Computed values

Task: estimate the r2SCAN meta-GGA result for Cu2In (001) [Cmcm] (8.5 Å thick layer).
Answer: average distance from each atom to its closest neighbor 2.576 Å, slab thickness d between the centres of the outermost atoms 7.087 Å and shortest nearest-neighbor distance 2.498 Å

Q: What does HSE06 hybrid DFT give for MgAg2SiSSe3 (010) [Cm] (16.2 Å thick layer)?
A: The average distance from each atom to its closest neighbor is 2.344 Å, the slab thickness d between the centres of the outermost atoms is 16.16 Å and the shortest nearest-neighbor distance is 2.152 Å.

Q: What does r2SCAN meta-GGA give for the (100) surface of LaTiSb2 [P4/nmm] (12.7 Å film)?
A: The average distance from each atom to its closest neighbor is 2.926 Å, the slab thickness d between the centres of the outermost atoms is 10.95 Å and the shortest nearest-neighbor distance is 2.665 Å.

Q: What does r2SCAN meta-GGA give for SrIr2Ge2 (100) [I4/mmm] (8.4 Å thick layer)?
A: The average distance from each atom to its closest neighbor is 2.553 Å, the slab thickness d between the centres of the outermost atoms is 6.993 Å and the shortest nearest-neighbor distance is 2.343 Å.

Q: What does r2SCAN meta-GGA give for LaTi2Ga4 (100) [I4/mmm] (13.7 Å thick layer)?
A: The average distance from each atom to its closest neighbor is 2.722 Å, the slab thickness d between the centres of the outermost atoms is 12.77 Å and the shortest nearest-neighbor distance is 2.610 Å.

Task: estimate the GGA-PBEsol result for a (10-10)-oriented film of ScZr8 (~7 Å thick ({11-20} of the parent hexagonal lattice), outermost Zr replaced by Hf).
Answer: average distance from each atom to its closest neighbor 2.910 Å, distance between the outermost atomic planes 4.910 Å and distance from a substituent to the closest unsubstituted atom of the slab 2.805 Å

Task: estimate the r2SCAN meta-GGA result for ZrSb (010) [Cmcm] (5.2 Å thick layer).
Answer: average distance from each atom to its closest neighbor 2.904 Å, slab thickness d between the centres of the outermost atoms 3.721 Å and shortest nearest-neighbor distance 2.831 Å

Q: What does r2SCAN meta-GGA give for Ni2CuAl (110) [Pmmm] (10.3 Å thick layer)?
A: The average distance from each atom to its closest neighbor is 2.425 Å, the slab thickness d between the centres of the outermost atoms is 8.426 Å and the shortest nearest-neighbor distance is 2.382 Å.

Task: estimate the r2SCAN meta-GGA result for SrCuZn2Ga (010) [Imm2] (8.5 Å thick layer).
Answer: average distance from each atom to its closest neighbor 2.614 Å, slab thickness d between the centres of the outermost atoms 6.464 Å and shortest nearest-neighbor distance 2.420 Å

Task: estimate the r2SCAN meta-GGA result for Mg3Pd2Ag3 (10-10) [P-62m] (6.3 Å thick layer).
Answer: average distance from each atom to its closest neighbor 2.715 Å, slab thickness d between the centres of the outermost atoms 4.767 Å and shortest nearest-neighbor distance 2.639 Å

Q: What does HSE06 hybrid DFT give for SrTiN2 (100) [P4/nmm] (9.6 Å thick layer)?
A: The average distance from each atom to its closest neighbor is 2.041 Å, the slab thickness d between the centres of the outermost atoms is 7.816 Å and the shortest nearest-neighbor distance is 1.763 Å.

Q: What does r2SCAN meta-GGA give for Au3Ag5 (100) [I-4m2] (10.2 Å thick layer)?
A: The average distance from each atom to its closest neighbor is 2.862 Å, the slab thickness d between the centres of the outermost atoms is 8.242 Å and the shortest nearest-neighbor distance is 2.829 Å.

Task: estimate the GGA-PBEsol result for MgCeCu2 (10-10) [P6_3/mmc] (3.9 Å thick layer).
Answer: average distance from each atom to its closest neighbor 2.535 Å, slab thickness d between the centres of the outermost atoms 2.937 Å and shortest nearest-neighbor distance 2.408 Å

Task: estimate the r2SCAN meta-GGA result for Hf4RuRh3 (100) [I4/mmm] (11.3 Å thick layer).
Answer: average distance from each atom to its closest neighbor 2.727 Å, slab thickness d between the centres of the outermost atoms 9.246 Å and shortest nearest-neighbor distance 2.611 Å

Task: estimate the GGA-PBEsol result for CoV (10-10) [P6_3/mmc] (12.2 Å thick layer).
Answer: average distance from each atom to its closest neighbor 2.364 Å, slab thickness d between the centres of the outermost atoms 11.02 Å and shortest nearest-neighbor distance 2.185 Å

Task: estimate the r2SCAN meta-GGA result for cementite-type Cr3C (001) (4.5 Å thick layer).
Answer: average distance from each atom to its closest neighbor 1.961 Å, slab thickness d between the centres of the outermost atoms 3.073 Å and shortest nearest-neighbor distance 1.929 Å

Q: What does r2SCAN meta-GGA give for the (100) surface of YAu2Al2 [I4/mmm] (6.1 Å film)?
A: The average distance from each atom to its closest neighbor is 2.634 Å, the slab thickness d between the centres of the outermost atoms is 4.132 Å and the shortest nearest-neighbor distance is 2.506 Å.

Q: What does r2SCAN meta-GGA give for TaCo4Al3 (100) [I4/mmm] (10.2 Å thick layer)?
A: The average distance from each atom to its closest neighbor is 2.472 Å, the slab thickness d between the centres of the outermost atoms is 8.246 Å and the shortest nearest-neighbor distance is 2.421 Å.

Q: What does HSE06 hybrid DFT give for Fr2MoOCl5 (100) [I4mm] (14.5 Å thick layer)?
A: The average distance from each atom to its closest neighbor is 2.516 Å, the slab thickness d between the centres of the outermost atoms is 14.33 Å and the shortest nearest-neighbor distance is 1.662 Å.

Task: estimate the HSE06 hybrid DFT result for Ga2Al3PAs4 (11-20) [R3m] (4.0 Å thick layer).
Answer: average distance from each atom to its closest neighbor 2.364 Å, slab thickness d between the centres of the outermost atoms 2.507 Å and shortest nearest-neighbor distance 2.287 Å

Q: What does HSE06 hybrid DFT give for gallium orthoniobate (001) [P2/c] (9.9 Å thick layer)?
A: The average distance from each atom to its closest neighbor is 1.876 Å, the slab thickness d between the centres of the outermost atoms is 9.071 Å and the shortest nearest-neighbor distance is 1.798 Å.

Q: What does HSE06 hybrid DFT give for double perovskite Ca2ScOsO6 (010) (5.6 Å thick layer) (remark: not the ground state)?
A: The average distance from each atom to its closest neighbor is 1.972 Å, the slab thickness d between the centres of the outermost atoms is 4.833 Å and the shortest nearest-neighbor distance is 1.844 Å.

Q: What does HSE06 hybrid DFT give for MgZn2Te3 (010) [Cc] (6.6 Å thick layer)?
A: The average distance from each atom to its closest neighbor is 2.629 Å, the slab thickness d between the centres of the outermost atoms is 4.681 Å and the shortest nearest-neighbor distance is 2.586 Å.

Task: estimate the r2SCAN meta-GGA result for CaLa2Ni2 (110) [Cmmm] (12.1 Å thick layer).
Answer: average distance from each atom to its closest neighbor 2.767 Å, slab thickness d between the centres of the outermost atoms 10.71 Å and shortest nearest-neighbor distance 2.486 Å

Task: estimate the r2SCAN meta-GGA result for the (101) surface of Sc2Rh4Pt2B [I4/mmm] (9.2 Å film).
Answer: average distance from each atom to its closest neighbor 2.216 Å, slab thickness d between the centres of the outermost atoms 6.944 Å and shortest nearest-neighbor distance 2.038 Å

Q: What does r2SCAN meta-GGA give for Rb2CoF4 (001) [I4/mmm] (6.8 Å thick layer)?
A: The average distance from each atom to its closest neighbor is 2.263 Å, the slab thickness d between the centres of the outermost atoms is 3.992 Å and the shortest nearest-neighbor distance is 1.996 Å.

Task: estimate the GGA-PBEsol result for AgCuF6 (11-20) [R-3] (10.5 Å thick layer).
Answer: average distance from each atom to its closest neighbor 1.855 Å, slab thickness d between the centres of the outermost atoms 10.51 Å and shortest nearest-neighbor distance 1.727 Å

Q: What does GGA-PBEsol give for a (100)-oriented film of Mg2TaN3 (~10 Å thick ({11-20} of the parent hexagonal lattice), outermost Mg replaced by Zn)?
A: The average distance from each atom to its closest neighbor is 1.941 Å, the distance between the outermost atomic planes is 8.147 Å and the distance from a substituent to the closest unsubstituted atom of the slab is 1.901 Å.

Task: estimate the HSE06 hybrid DFT result for the (010) surface of MgHg2Te3 [Cc] (20.6 Å film).
Answer: average distance from each atom to its closest neighbor 2.789 Å, slab thickness d between the centres of the outermost atoms 18.94 Å and shortest nearest-neighbor distance 2.736 Å

Task: estimate the r2SCAN meta-GGA result for the (001) surface of PdAgF4 [P21/c] (11.2 Å film).
Answer: average distance from each atom to its closest neighbor 2.008 Å, slab thickness d between the centres of the outermost atoms 9.975 Å and shortest nearest-neighbor distance 1.927 Å

Task: estimate the r2SCAN meta-GGA result for CuSn2 (001) [Pnma] (11.7 Å thick layer).
Answer: average distance from each atom to its closest neighbor 2.692 Å, slab thickness d between the centres of the outermost atoms 10.20 Å and shortest nearest-neighbor distance 2.616 Å

Q: What does HSE06 hybrid DFT give for the (010) surface of Sr2ScBiO6 [P21/c] (8.7 Å film)?
A: The average distance from each atom to its closest neighbor is 2.096 Å, the slab thickness d between the centres of the outermost atoms is 7.880 Å and the shortest nearest-neighbor distance is 1.873 Å.